DFT results

With r²SCAN+rVV10, we obtain for Ac2O3 in Ia-3 a net magnetic moment of 0.00 μB/atom. With r²SCAN+rVV10, we obtain for trigonal B3AsP2 in P3m1, trigonal a calculated band gap of 0.99 eV. With DFT (r2SCAN), we obtain for W5N8 in P63/mmc a net magnetic moment of 0.00 μB/atom. Calculations on Sr2La2Mg2TaSbO12 in P1 with hybrid DFT (HSE06) yield a net magnetic moment of 0.00 μB/atom. Calculations on the (111) monoclinic Ta2Sc5N8 surface in C2/m, monoclinic with DFT (r2SCAN) yield a work function of 2.50 eV. With r²SCAN+rVV10, we obtain for Zn3SnAs2Te2 in P-4m2 a shear modulus of 30 GPa and a Young's modulus of 76 GPa. Calculations on the neutral oxygen vacancy in orthorhombic BeLi2O2 in Pna2_1, orthorhombic (μ_O at the O-rich limit) with DFT (r2SCAN) yield a formation energy of 7.47 eV. With hybrid DFT (HSE06), we obtain for Ca11CdO12 in P4/mmm a calculated band gap of 3.84 eV. Calculations on tetragonal ScSiSe in P4/nmm, tetragonal with DFT (r2SCAN) yield a net magnetic moment of 0.00 μB/atom. Calculations on Ba3SrC6 in P1 with hybrid DFT (HSE06) yield a calculated least direct gap of 1.01 eV and a calculated band gap with spin-orbit coupling of 1.01 eV. With DFT (r2SCAN), we obtain for tetragonal Bi2Ta4Zr2Na in I4/mmm, tetragonal a bulk modulus of 76 GPa. With DFT (r2SCAN), we obtain for MnP-type IrSi in Pnma a net magnetic moment of 0.00 μB/atom.